First-principles data

crystal, symmetry, case, functional, result, measured
Ag3Pt2, Immm, -, DFT (PBEsol), frequency of the lowest Γ-point optical mode (negative values denote imaginary frequencies) 52.60 cm-1, -
Hf3N3Zr, R3m, -, r2SCAN meta-GGA, frequency of the lowest Γ-point optical mode (negative values denote imaginary frequencies) 55.53 cm-1, -
scheelite-type CaMoO4, I41/a, -, DFT (PBEsol), frequency of the lowest Γ-point optical mode (negative values denote imaginary frequencies) 104.7 cm-1; mean electronic dielectric constant ε∞ 4.079; mean long-wavelength refractive index 2.020; birefringence n∥ − n⊥ relative to the optic axis 0.012, "refractive index = 1.97 (powellite, at 589 nm, anisotropic crystal), size of the birefringence = 0.011 (powellite, at 589 nm)"
Na2LiTlI4, Cmmm, "+1% biaxial strain in the (010) plane, other dimensions held", r2SCAN meta-GGA, frequency of the lowest Γ-point optical mode (negative values denote imaginary frequencies) 33.25 cm-1; mean electronic dielectric constant ε∞ 3.834; mean long-wavelength refractive index 1.958, -
Mo2TaTi, Pmmm, -, EAM (force field), frequency of the lowest Γ-point optical mode (negative values denote imaginary frequencies) 112.8 cm-1, -
ordered GaP0.5As0.25Sb0.25, P3m1, -1% [1-100] uniaxial strain, PET-OMat-S (machine-learned potential), frequency of the lowest Γ-point optical mode (negative values denote imaginary frequencies) 39.60 cm-1, -
Au2Pt, C2/m, -2.4% [100] uniaxial strain, r2SCAN meta-GGA, frequency of the lowest Γ-point optical mode (negative values denote imaginary frequencies) 69.15 cm-1, -
Bi2Se3, P21/m, -, r2SCAN meta-GGA, frequency of the lowest Γ-point optical mode (negative values denote imaginary frequencies) 37.27 cm-1, -
dipotassium selenate, I4/mmm, -, MACE-MPA-0 (machine-learned potential), frequency of the lowest Γ-point optical mode (negative values denote imaginary frequencies) -365.3 cm-1, -
MoTa4, R-3m, "uniaxial [11-20] strain of +2.25%, laterally clamped", DFT (PBEsol), frequency of the lowest Γ-point optical mode (negative values denote imaginary frequencies) 119.3 cm-1, -
Ge3RhSr, I4mm, -, SevenNet-0 (machine-learned potential), frequency of the lowest Γ-point optical mode (negative values denote imaginary frequencies) 62.20 cm-1, -
TaNbMo2, Fm-3m, -, SevenNet-l3i5 (machine-learned potential), frequency of the lowest Γ-point optical mode (negative values denote imaginary frequencies) 117.7 cm-1, -